{"formula": "vanadium dioxide(B)", "sg": "No. 12", "xc": "r²SCAN+D3(BJ)-ATM", "net spin moment [μ_B/atom]": 0.33}